Computed values

## baddeleyite-type hafnium dioxide, Y dopant on a Hf site complexed with a C dopant on an O site (YHf–CO), q = +3, 3-fold coordinated O site, host O–Hf bond lengths 2.04–2.14 Å
r2SCAN results
remark: such values missed their lab check, which had only other elements
initial-state chemical shift of the hafnium 4f binding energy for one atom 2.5 Å from the centre of the defect, referenced to the perfect lattice: 0.65 eV
initial-state chemical shift of the hafnium 4f binding energy for one atom 2.7 Å from the centre of the defect, referenced to the perfect lattice: 0.68 eV
initial-state chemical shift of the hafnium 4f binding energy for one atom 3.5 Å from the centre of the defect, referenced to the perfect lattice: 0.66 eV
initial-state chemical shift of the hafnium 4f binding energy for one atom 4.4 Å from the centre of the defect, referenced to the perfect lattice: 0.83 eV

## zinc-blende GaAs (space group F-43m), Si on As's site next to a vacancy of As, charge +1, spin 1/2, about Cs symmetry, nucleus: As with 4 Ga at 2.45 to 2.48 Å, 2.46 Å from the atom with the most spin, mean of 2 alike
r2SCAN on HSE06 geometries results
remark: this charge is never the stable one; the isotropic part lacks core polarization; in a test radical the isotropic part was over 25% off the all-electron value
isotropic hyperfine coupling to arsenic-75: 33.7 MHz
⁷⁵As dipolar hyperfine coupling A_dip (A∥ = A_iso + 2A_dip): 13.6 MHz

## amorphous InGaZnO4 (a-InGaZnO4), Zn atom (neighbours O at 1.93, 1.96, 1.99 and 2.04 Å; nearest metal Ga at 2.97 Å; 2.04 Å from the defect) at an O vacancy (charge +2; the missing O was bonded to 1 In and 2 Zn; nearest metals Zn at 2.0 Å, In at 2.2 Å, Zn at 2.4 Å, Ga at 2.7 Å and Ga at 2.7 Å)
LAK on r2SCAN geometries results
remark: such values missed their lab check; a learned potential made the glass
⁶⁷Zn NQCC (C_Q): 23.7 MHz
electric field gradient asymmetry parameter: 0.42

## (101) surface of α-cristobalite SiO2 with 4.9 chlorine atoms per square nanometer, etch step (*O)3SiCl + HF(g) + HF(g) → (*O)2SiClF + *OH + HF(g) (HF breaking the Si-O back bond, with a second HF as the proton's relay), 1.63 nm² slab model
RPBE//r2SCAN+rVV10 results
remark: r2SCAN+rVV10 missed its lab check on barriers; a better way to the gas may need less
overall reaction barrier, taken as the greatest climb from any state to a later one on the energy profile including desorption: 1.28 eV

## α-gallium(III) nitride, Cd dopant on a Ga site (CdGa), charge 0, spin 1/2, about Cs symmetry, nucleus: Ga with 4 N at 1.94 to 1.95 Å, 3.52 Å from the atom with the most spin
PBEsol on HSE06 geometries results
nuclear quadrupole coupling constant (NQCC) of gallium-69: -0.60 MHz
net unpaired spin inside the atomic Voronoi polyhedron: -0.001 electrons

## uncovered Ru(10-10) substrate, recoil ejection of Ru from the surface, outermost Ru atom (8 Ru–Ru bonds to the surface) given a recoil energy of 8.388 eV along the outward normal, 0.92 nm² cell, 0 K, single trajectory
r2SCAN molecular dynamics results
local moment μ_Ru (within atomic spheres, t = 150.46 fs): 3.18 μB
local moment μ_Ru (within atomic spheres, t = 198.46 fs): 3.26 μB

## *HCO → *CH + *O on the Al/Ru-terminated RuAl(110) facet
r2SCAN+rVV10//rev-vdW-DF2 results
remark: not checked against measurements; the slab's lower magnetic state isn't used
reaction energy at infinite separation of the adsorbed species: -1.04 eV

## amorphous Ga2O3, Ga atom (bonded to 4 O; 3.27 Å from the defect) at an O vacancy holding one H (charge -1; as H on metal; the missing O was bonded to 3 Ga; nearest metals Ga at 1.6 Å, Ga at 1.9 Å, Ga at 2.1 Å, Ga at 3.2 Å and Ga at 3.4 Å)
HSE06 on r2SCAN geometries results
remark: such values missed their lab check; a learned potential made the glass; metals trap two of the electrons
nuclear quadrupole coupling constant C_Q of ⁷¹Ga: 9.7 MHz

## Si-Si scission by NH2O⁻(aq) (Si model cluster: SiF3-SiH3), with 3 extra explicit water molecules and 1 M etchant, via an associative route
LC-ωPBE-D3(BJ)/SMD//B3LYP-D4 results
remark: this method missed its lab check; the change with temperature is unreliable
log₁₀(k_TST/s⁻¹) per bond (80 °C, [etchant] = 1 M): 4.3

## YAl3N4 (space group Cm), Rh dopant on an Al site (RhAl), ordered-alloy cell, site 2a, N coordination number 4, mean interatomic distance to these N atoms 1.95 Å
r2SCAN results
rhodium Bader net charge at a total defect charge of +2: 0.46 e
rhodium Bader net charge at a total defect charge of +1: 0.93 e

## amorphous multicomponent oxide with In, Ga and Zn cations in a mole ratio of 1:4:1, O atom (bonded to 2 Ga and 1 Zn at 1.86 to 1.91 Å), defect-free quenched configuration #7
r2SCAN with semicore states results
remark: such values missed their lab check; a learned potential made the glass
¹⁷O QCC (C_Q): 5.78 MHz

## elemental silicon-I, substitutional Sb atom complexed with a substitutional Au atom (SbSi–AuSi), charge 0, spin 1, about C3v symmetry, nucleus: Si with 4 Si at 2.35 to 2.37 Å, 3.83 Å from the atom with the most spin, mean of 6 alike
HSE06 results
remark: the ground state is unsure
net unpaired spin inside the atomic Voronoi polyhedron: 0.041 electrons
s contribution to the site's PAW-sphere spin magnetisation: 0.002 electrons
spin-up minus spin-down p occupation in the atom's PAW sphere: 0.011 electrons
d contribution to the site's PAW-sphere spin magnetisation: 0.004 electrons